Compound	Space group	Case	Functional	Remark	Result
beta-Si$_{3}$N$_{4}$	P6$_{3}$/m	vacancy-carbon pair ($\mathrm{V_{N}}$–$\mathrm{C_{N}}$), charge +2, on the N site with 3 Si at 1.73 Å and the N site with 3 Si at 1.73 to 1.74 Å, atom: N with 3 Si at 1.66 to 1.77 Å, 2.8 Å from the defect	HSE06 ΔSCF on r²SCAN geometries	such values missed their lab check	N 1s core-level shift relative to the same site in the perfect crystal 1.78 eV; N 1s core-level binding energy shift relative to the average over N sites in the perfect crystal 1.88 eV
clean Si(001)-2×1, strained by −3.0% in its plane	-	reaction C (second layer) + Si (top layer) → C (top layer) + Si (second layer) (direct exchange between the top two layers; the two bonded atoms swap places directly, with no adatom or vacancy to help), 2.22 nm² cell	rev-vdW-DF2//r²SCAN+rVV10	not checked against measurements; a bare dimer is flat rather than buckled in some state; its electronic state is in doubt	forward activation energy 2.64 eV; reverse reaction barrier 2.65 eV
bare Ir(111)	-	O atom (bonded to C, and to Ir of the surface) of intact adsorbed HCOOH, coverage 0.98 per nm²	RPBE ΔSCF on r²SCAN+rVV10 geometries	not checked against measurements	O 1s core-level shift (CLS) from O bound to C in gas-phase HCOOH after conversion to the vacuum scale by adding the adsorbate-free surface's work function -1.28 eV
clean W(110)	-	Hf(NO3)4 adsorbed on a full inhibitor layer of bis(dimethylamino)dimethylsilane (bound by SiMe2(NMe2)2 → SiC4H12N* + C2H6N*; 1.3 per nm²), 1.48 nm² cell	r²SCAN+rVV10	not checked against measurements; the adsorbed precursor is ionized, so this holds only at about one per cell	molecular E$_{ads}$, negative for exothermic adsorption -0.96 eV
SiH$_{3}$Cl* -> SiH$_{2}$Cl* + H* on PtSi(011) with Si termination, in the b < a < c setting	-	-	optB88-vdW//rev-vdW-DF2	not checked against measurements	ΔE of reaction with adsorbates at infinite separation -1.24 eV
gaseous Zr(NEt2)	-	name: (diethylamido)zirconium	PBE0-D3(BJ)//ωB97X-D3(BJ)	not checked against measurements; a ground state's spin is unsure	ionisation energy (vertical) 5.48 eV; ionization energy (adiabatic, cation rearranged) 5.29 eV; vertical EA 0.44 eV; electron affinity E(optimized neutral) − E(optimized anion) 0.56 eV
amorphous InZnO_x (In/Zn = 1/1)	-	Zn atom (neighbours O at 1.82, 1.85 and 1.91 Å; nearest metal Zn at 2.94 Å; 3.29 Å from the defect) at an O vacancy (charge +2; the missing O was bonded to 3 In and 1 Zn; nearest metals Zn at 2.1 Å, In at 2.4 Å, In at 2.6 Å, In at 2.7 Å and Zn at 2.8 Å)	HSE06 on r²SCAN geometries	such values missed their lab check; a learned potential made the glass	⁶⁷Zn quadrupole coupling constant (C_Q) 56.1 MHz; EFG tensor asymmetry 0.53
CH$_{2}$C(CH$_{2}$)CHO* dissociation to CH$_{2}$C(CH$_{2}$)CO* + H* at the (10$\bar{1}$1) surface of ruthenium	-	-	rev-vdW-DF2	not checked against measurements	ΔE of reaction with adsorbates at infinite separation -0.17 eV